Calculated properties

the InGaSeTe(100) surface (space group C2) (4.2 Å thick layer) was studied in LDA (remark: doubtful: it includes the strain energy of another functional's geometry), where its surface energy equals 0.27 J m-2. the α-calcium digermanide(11-20) surface (8.0 Å thick layer) was studied in PBE+D3(BJ) (remark: doubtful: it includes the strain energy of another functional's geometry), where its surface energy equals 1.07 J m-2. Within LDA, the (11-20) surface of ScZnAlO4 (space group R3m) (6.5 Å film) is found to have a surface energy of 0.58 J m-2. The (010) surface of SiO2 (space group Cc) (4.4 Å film) was studied in PBE, where its surface energy equals 0.53 J m-2. Measurements on SiO2 (phase not stated) find a mean surface energy of 0.3 J/m². Within PBEsol+D3, the ordered In0.5Ga0.5Sb(11-20) surface (space group P3m1) (4.5 Å thick layer) (remark: doubtful: it includes the strain energy of another functional's geometry) is found to have a surface energy of 0.49 J m-2. The (110) surface of CsTlClI (space group P4mm) (6.8 Å film) was studied in WC (remark: doubtful: it includes the strain energy of another functional's geometry), where its surface energy equals 0.09 J m-2. Within PET-MAD-S 1.6 (machine-learned potential), the CdAl(10-10) surface (space group R-3m) (6.0 Å thick layer) is found to have a surface energy of 0.65 J m-2. Within PW91, the chalcopyrite cadmium germanium diarsenide(110) surface (8.6 Å thick layer) (remark: doubtful: it includes the strain energy of another functional's geometry) is found to have a surface energy of 0.51 J m-2. Within MEAM (force field), the (010) surface of TiAl2N3 (space group Pmmn) (8.2 Å film) is found to have a surface energy of 1.68 J m-2. The (110) surface of Sc2ZnPb (space group P4/mmm) (4.9 Å film) was studied in PBEsol, where its surface energy equals 0.98 J m-2. Within LDA, the (11-20) surface of InSc2N3 (space group P3m1) (6.9 Å film) is found to have a surface energy of 1.75 J m-2. Within PET-OMat-S (machine-learned potential), the HfGa2-type TiAl2(001) surface (6.0 Å thick layer) is found to have a surface energy of 1.54 J m-2. the gallium(III) arsenide(110) surface (8.2 Å thick layer) was studied in revPBE+D3 (remark: doubtful: it includes the strain energy of another functional's geometry), where its surface energy equals 0.82 J m-2. When it is measured, the surface energy is 0.86 J/m² (zinc-blende, (110) face). Within PBE, the delafossite AuAlO2(11-20) surface (space group R-3m) (4.3 Å thick layer) (remark: doubtful: it includes the strain energy of another functional's geometry) is found to have a surface energy of 1.51 J m-2. Within PET-OMAD-S (machine-learned potential), the (11-20) surface of ZrTiN2 (space group R-3m) (6.3 Å film) is found to have a surface energy of 2.87 J m-2. Within PBE+D3, the ZnSiPAs(11-20) surface (space group R3m) (7.8 Å thick layer) (remark: doubtful: it includes the strain energy of another functional's geometry) is found to have a surface energy of 0.65 J m-2. Within r²SCAN, the B1 lutetium mononitride(001) surface (11.8 Å thick layer) (remark: doubtful: it includes the strain energy of another functional's geometry) is found to have a surface energy of 1.34 J m-2. Within PBEsol, the AgCuAl2(110) surface (space group P4mm) (7.9 Å thick layer) is found to have a surface energy of 1.19 J m-2. Within PET-OMAD-S (machine-learned potential), the ordered Sb2Se1.5Te1.5(010) surface (space group C2/m) (6.2 Å thick layer) (remark: doubtful: the cell's symmetry or starting geometry may have kept it from a lower structure) is found to have a surface energy of 0.46 J m-2. Within EAM (force field), the D019 Zr3Al(0001) surface (10.0 Å thick layer) is found to have a surface energy of 1.21 J m-2. the TiMo3N2(010) surface (space group Imm2) (4.2 Å thick layer) was studied in PBEsol, where its surface energy equals 2.13 J m-2. The (100) surface of PtNiAl2 (space group I4/mmm) (8.3 Å film) was studied in SevenNet-0 (machine-learned potential), where its surface energy equals 1.04 J m-2. the C40 niobium disilicide(0001) surface (4.4 Å thick layer) was studied in revPBE (remark: doubtful: it includes the strain energy of another functional's geometry), where its surface energy equals 2.00 J m-2. the IrPtGe2(010) surface (space group Pmc2_1) (18.8 Å thick layer) was studied in PET-MAD-S 1.6 (machine-learned potential), where its surface energy equals 1.81 J m-2. Within LDA, the Ga2AlP2As(010) surface (space group Cm) (7.8 Å thick layer) (remark: doubtful: it includes the strain energy of another functional's geometry) is found to have a surface energy of 0.96 J m-2. The (100) surface of TiNbO4 (space group Cmmm) (6.6 Å film) was studied in optB86b-vdW+U (remark: doubtful: it includes the strain energy of another functional's geometry), where its surface energy equals 0.88 J m-2. the tetragonal zirconium oxide(100) surface (7.2 Å thick layer) was studied in MACE-MPA-0+D3(BJ) (machine-learned potential), where its surface energy equals 1.22 J m-2. Experimentally, ZrO2 (tetragonal, P42/nmc) has a mean surface energy of 0.9 J/m² (nanostructure, surface enthalpy, nanocrystalline samples, area from XRD crystallite size, oxide melt solution calorimetry). the TaPbSe2(11-20) surface (space group P-6m2) (7.0 Å thick layer) was studied in LDA (remark: doubtful: it includes the strain energy of another functional's geometry), where its surface energy equals 1.01 J m-2. Within r²SCAN, the TiSiN2O(010) surface (space group Cc) (11.6 Å thick layer) (remark: doubtful: it includes the strain energy of another functional's geometry) is found to have a surface energy of 1.66 J m-2. the VWSi4(110) surface (space group C2/m) (11.7 Å thick layer) was studied in PET-OMAD-S (machine-learned potential), where its surface energy equals 2.44 J m-2. Within PBEsol, the Na3As-type trirubidium antimonide(0001) surface (5.6 Å thick layer) is found to have a surface energy of 0.17 J m-2. the C49 hafnium disilicide(001) surface (space group Cmcm) (9.1 Å thick layer) was studied in rev-vdW-DF2 (remark: doubtful: it includes the strain energy of another functional's geometry), where its surface energy equals 1.73 J m-2.